At the DFT (r2SCAN) level, AgRhS2 (R3m) shows a hole effective mass in the ab plane of 1.6 m0 and a mh* along c of 1.5 m0.

According to r2SCAN+rVV10, C13H6F5N (#2) has a hole effective mass at 3 degrees from the crystallographic c direction of 1.3 m0, a hole effective mass at 7° from the normal to the ac plane of 13 m0 and a hole effective mass at 2° from the a* axis of 37 m0.

At the DFT (r2SCAN) level, Li3Bi2NpSe6 (#12) shows a hole effective mass at 16° from the normal to the ab plane of 12 m0 and a b-axis hole effective mass of 14 m0.

At the DFT (r2SCAN) level, Ho3InS6 (#58) shows a b-axis hole effective mass of 1.1 m0, a mh* along c of 1.2 m0 and a hole effective mass along a of 1.5 m0.

According to DFT (r2SCAN), Na2TlTaO4 (I-42m) has a hole effective mass in the ab plane of 3.3 m0 and a mh* along c of 1.7 m0.

At the r2SCAN+rVV10 level, Tl6SnBr8 (#148) shows a hole effective mass in the ab plane of 2.9 m0 and a mh* along c of 6.5 m0.

According to r2SCAN+rVV10, C17H11N5O2 (#2) has a hole mass 23° off [01−1] of 0.54 m0 and an effective mass of holes at 4° to the a-axis of 6.8 m0.

According to DFT (r2SCAN), PbPu(HF2)2F4 (#12) has a mh* along c of 1.6 m0 and a b-axis hole effective mass of 14 m0.

According to r2SCAN+U, K2NaCo2F7 (#5) has a b-axis hole effective mass of 17 m0 and a mh* along c of 21 m0.

At the r2SCAN+rVV10 level, CsCrP2OS6 (#5) shows a b-axis hole effective mass of 1.6 m0, an effective mass of holes at 5° to the a-axis of 1.8 m0 and a hole effective mass at 5° from the normal to the ab plane of 6.7 m0.

At the DFT (r2SCAN) level, scheelite LuNbO4 shows a hole effective mass in the ab plane of 2.2 m0 and a mh* along c of 6.4 m0.

According to r2SCAN+rVV10, Bi2SnTe4 (#166) has a hole effective mass in the ab plane of 0.23 m0 and a mh* along c of 0.22 m0.

At the DFT (r2SCAN) level, Ca5SiO4(PO4)2 (#19) shows a b-axis hole effective mass of 25 m0 and a hole effective mass along a of 31 m0.

According to DFT (r2SCAN), La2CuTiSe5 (#36) has a hole effective mass along a of 1.8 m0, a mh* along c of 5.1 m0 and a b-axis hole effective mass of 20 m0.

According to DFT (r2SCAN), Cs2ZnGe2O6 (#20) has a mh* along c of 5.6 m0, a hole effective mass along a of 10 m0 and a b-axis hole effective mass of 22 m0.

At the r2SCAN+rVV10 level, RbLuHgS3 (#63) shows a hole effective mass along a of 0.42 m0, a mh* along c of 1.6 m0 and a b-axis hole effective mass of 7.4 m0.

At the r2SCAN+rVV10 level, Cs4H2BrCl (P2/m) shows a b-axis hole effective mass of 9.9 m0, an effective mass of holes at 15° to the a-axis of 16 m0 and a hole effective mass at 15° from the normal to the ab plane of 22 m0.

According to DFT (r2SCAN), AgPtAsS2 (#36) has a hole effective mass along a of 0.29 m0, a b-axis hole effective mass of 0.81 m0 and a mh* along c of 1.2 m0.

According to r2SCAN+U, Ca4CoO6 (R-3c) has a hole effective mass in the ab plane of 7.0 m0 and a mh* along c of 6.0 m0.

According to r2SCAN+rVV10, C6Br2F4 (#14) has a b-axis hole effective mass of 1.8 m0 and a hole effective mass at 2 degrees from the crystallographic c direction of 6.6 m0.

According to r2SCAN+rVV10, Cs4Pm3HoS8 (#166) has a hole effective mass in the ab plane of 0.70 m0 and a mh* along c of 4.2 m0.

According to DFT (r2SCAN), Na2Zn2O3 (#96) has a hole effective mass in the ab plane of 2.9 m0 and a mh* along c of 2.9 m0.

According to r2SCAN+rVV10, C2H7NS (#9) has a hole mass 7° off [10−1] of 0.87 m0, a b-axis hole effective mass of 1.6 m0 and a hole effective mass at 20° from the a* axis of 7.7 m0.

At the DFT (r2SCAN) level, Ag6MgF8 (#148) shows a hole effective mass in the ab plane of 14 m0 and a mh* along c of 15 m0.